Randomly distributed Ge_Al substitutional defects in Al$_3$Sc (Pm$\bar{3}$m, No. 221) (concentration 4% on the aluminum sublattice, 2.9 per 100 sites overall) was studied in PBEsol, where its shortest Ge–Ge distance equals 3.06 Å, its shortest Ge–Sc distance equals 2.79 Å, its shortest Ge–Al distance equals 2.83 Å, its shortest Sc–Sc distance equals 3.89 Å, its shortest Sc–Al distance equals 2.84 Å and its shortest Al–Al distance equals 2.81 Å.